DFT results

compound  symmetry  theory  remark  excess enthalpy over a mechanical mixture of Immm HfTi<sub>3</sub>O<sub>8</sub> and Immm HfSn<sub>3</sub>O<sub>8</sub> [meV/atom]
HfO<sub>8</sub>Sn<sub>2</sub>Ti  No. 44  HSE  doubtful: it includes the strain energy of another functional's geometry  24.76